Calculations on Ir₈Ga [I4/mmm, no. 139] with PBEsol yield an E_form of 0.01 eV/atom.
Calculations on ScZrP2 [P4/mmm] with RPA@r²SCAN yield an E_form of -1.55 eV/atom.
Calculations on Ga8Te3Se [Amm2] with PBEsol yield an E_form of -0.07 eV/atom.
With r²SCAN+D3(BJ), we obtain for SnZr₂Se₃Te₂S [Cm, no. 8] an E_form of -1.05 eV/atom.